Calculated properties

[HSE] orthorhombic VCr₅ in No. 65, (010) surface, 6.0 Å film: calculated band gap = 0.00 eV
[TASK] cubic KNa₃Nb₄O₁₂ in No. 229: calculated band gap = 2.50 eV
[HSE] hexagonal Hf₃Ti₃GeSi₂ in No. 189, (101̄0) surface, 6.0 Å film: calculated band gap = 0.00 eV
[TM] tetragonal Ti₂CrZn in No. 123, (110) surface, 4.3 Å film: calculated band gap = 0.00 eV
[HISS] trigonal MnCr₂O₈ in No. 147, free-standing 2D crystal, 1 layer: calculated band gap = 3.55 eV
[GGA-PBEsol] cubic PtCuAl in No. 216, (110) surface, 10.2 Å film: calculated band gap = 0.00 eV
[HSE] rhombohedral Fe in No. 166: calculated band gap = 0.00 eV; vs observed: Fe (Im-3m): band gap = 0 eV (a metal, no gap)
[HSE] CoNiSi in Pnma: calculated band gap = 0.00 eV
[DFT-LDA] tetragonal NbW₂Mo₅ in No. 139: calculated band gap = 0.00 eV
[HSE] monoclinic In₅GaAs₂Sb₄ in No. 5, (100) surface, 13.4 Å film: calculated band gap = 0.73 eV
[PBEsol+DMFT] rhombohedral RhCoPt₂ in No. 166, (112̄0) surface, 4.0 Å film: calculated band gap = 0.00 eV
[HSE] Cs2PdH4 in P42/mnm, (100) surface, 15.3 Å film: calculated band gap = 3.97 eV
[SCAN] TiPd2O6 in P-31m: calculated band gap = 1.16 eV
[HSE] monoclinic Cs₂SrZn₂Se₄ in No. 12, (110) surface, 12.2 Å film: calculated band gap = 2.93 eV
[HSEsol] monoclinic Ti₂Nb₃N₅ in No. 12, (010) surface, 4.3 Å film: calculated band gap = 0.00 eV
[GFN1-xTB (tight binding)] wurtzite BP: calculated band gap = 2.57 eV; vs observed: BP (F-43m): band gap = 2.0 eV (298 K)
[HISS+SOC] tetragonal BaSrW₂O₈ in No. 119: calculated band gap = 6.96 eV
[HSE] BaCaSn, (001) film, about 10 Å thick: calculated band gap = 0.63 eV
[HSE12s] cubic BaBi₃ in No. 221: calculated band gap = 0.00 eV
[r²SCAN] orthorhombic KNa₂P in No. 59, (100) surface, 14.7 Å film: calculated band gap = 0.49 eV
[HSE06+D3] monoclinic ZrTeSe₄ in No. 10: calculated band gap = 1.19 eV
[HSE] BaCaTe2 in P4/mmm: calculated band gap = 2.32 eV
[HSE] rhombohedral In₂Ga₂BAs₅ in No. 160, (112̄0) surface, 8.0 Å film: calculated band gap = 1.33 eV
[HISS] tetragonal MnFe₂Ni₃ in No. 129, (101) surface, 9.9 Å film: calculated band gap = 0.00 eV